Formula	Case	Functional	Remark	Core-level Hf 4f7/2 binding-energy shift (relative to the substrate's own line) [eV]	Initial-state part of the Hf 4f7/2 shift (relative to the substrate's own line) [eV]	Final-state (screening) part of the Hf 4f7/2 shift (relative to the substrate's own line) [eV]
(-111)-oriented monoclinic HfO₂ after surface hydroxylation (2.3 × 10¹⁴ terminal and 2.3 × 10¹⁴ bridging OH groups/cm²)	surface Hf atom (bonded to 6 O, and to S of the adsorbate; 1.8 Å below the adsorbate-free surface's top heavy atom) beside intact adsorbed BuSH, adsorbed at an areal density of 0.76/nm²	r2SCAN ΔSCF on r2SCAN+rVV10 geometries	its lab check passed, but had no case like this; less sure for a transition metal in a compound	0.07	0.08	-0.01